DFT results

Formula  Space group  Case  Theory  Remark  Result
Pd2SeS3  P21, #4  selenium-site bismuth, 1 in 4  rVV10  -  density of electronic states g(E) within roughly 0.4 eV on either side of the Fermi level 0.313 states/eV per atom
W4Ta2CN5  P3m1, #156  tungsten-site titanium (site 1 of 4), 25% Ti  HSE06  -  density of electronic states g(E) within roughly 0.4 eV on either side of the Fermi level 0.231 states/eV per atom
V9Te8  P1, #1  vanadium-site niobium (site 1 of 9), 1 in 18  PBEsol  -  density of electronic states g(E) within roughly 0.4 eV on either side of the Fermi level 0.697 states/eV per atom
NiCu  Pnma  -  PBEsol  -  density of electronic states g(E) within roughly 0.4 eV on either side of the Fermi level 1.300 states/eV per atom; DOS spin polarization near E_F -14.96 %; maximum site-projected spin moment 0.185 Bohr magnetons
Al2Ni2Sc  P4/nmm, #129  scandium-site tantalum, 1 in 8  HISS  -  density of electronic states g(E) within roughly 0.4 eV on either side of the Fermi level 0.440 states/eV per atom
ScPd9Ag2  P4/mmm  neutral Ag-on-Pd antisite (site 1 of 4), 24-atom cell  r2SCAN+SOC  -  density of electronic states g(E) within roughly 0.4 eV on either side of the Fermi level 0.726 states/eV per atom
WTaN2  Pc, #7  -  TM  -  density of electronic states g(E) within roughly 0.4 eV on either side of the Fermi level 0.367 states/eV per atom
Mo2NbTi  F-43m, #216  neutral titanium on the molybdenum site (next to 4 Mo and 4 Ti), 32-atom cell  PBEsol  -  density of electronic states g(E) within roughly 0.4 eV on either side of the Fermi level 1.158 states/eV per atom
RhLaSiN  P4/nmm, #129  neutral silicon on the rhodium site, 32-atom cell  HSE06  -  density of electronic states g(E) within roughly 0.4 eV on either side of the Fermi level 0.260 states/eV per atom
Zr5Si3  P-31m, #162  silicon-site germanium, 1 in 18  LDA  -  density of electronic states g(E) within roughly 0.4 eV on either side of the Fermi level 0.535 states/eV per atom
RhMo5Nb6  Immm, #71  -  HSE06  -  density of electronic states g(E) within roughly 0.4 eV on either side of the Fermi level 0.466 states/eV per atom
InBP2  P3m1, #156  indium-site cadmium (site 1 of 2), 1 in 8  WC  -  density of electronic states g(E) within roughly 0.4 eV on either side of the Fermi level 0.160 states/eV per atom
TaSi2C3  Cm, #8  neutral silicon-site vacancy (site 2 of 4), 36-atom cell  PBEsol  -  density of electronic states g(E) within roughly 0.4 eV on either side of the Fermi level 0.179 states/eV per atom
GaPt8  I4/mmm, #139  platinum-site iridium (next to 2 Ga and 10 Pt), 1 in 24  HSE06  -  density of electronic states g(E) within roughly 0.4 eV on either side of the Fermi level 0.705 states/eV per atom
In8AuAg3  P422, #89  -  HSE03  doubtful  density of electronic states g(E) within roughly 0.4 eV on either side of the Fermi level 0.325 states/eV per atom
AlGa3Ag4Ba2  C222, #21  silver-site copper (site 1 of 3), 1 in 12  r2SCAN  -  density of electronic states g(E) within roughly 0.4 eV on either side of the Fermi level 0.536 states/eV per atom
Al3Cu2NiZr3  P-62m, #189  -  vdW-DF-cx  -  density of electronic states g(E) within roughly 0.4 eV on either side of the Fermi level 0.586 states/eV per atom
Pt4La2GeSi3  P-4m2, #115  neutral lanthanum on the platinum site (site 1 of 3), 30-atom cell  HISS  -  density of electronic states g(E) within roughly 0.4 eV on either side of the Fermi level 0.335 states/eV per atom
Al5GaN3As3  P1, #1  -  r2SCAN  -  density of electronic states g(E) within roughly 0.4 eV on either side of the Fermi level 0.149 states/eV per atom
Ra2ScPtO6  Fm-3m  Cl substituting for O, 1 in 24  PBEsol  -  density of electronic states g(E) within roughly 0.4 eV on either side of the Fermi level 0.498 states/eV per atom
CrB-type ScSi  -  -  HISS  -  density of electronic states g(E) within roughly 0.4 eV on either side of the Fermi level 0.369 states/eV per atom
PtRh9Ir2  P4/mmm, #123  -  HSE06  -  density of electronic states g(E) within roughly 0.4 eV on either side of the Fermi level 0.915 states/eV per atom
Zn8Ca3Sr  P3m1, #156  neutral zinc-site vacancy (site 4 of 4), 36-atom cell  r2SCAN+SOC  -  density of electronic states g(E) within roughly 0.4 eV on either side of the Fermi level 0.450 states/eV per atom
Al3Ta5  Fmmm, #69  tantalum-site tin (14-fold site), 1 in 20  PBEsol  -  density of electronic states g(E) within roughly 0.4 eV on either side of the Fermi level 0.470 states/eV per atom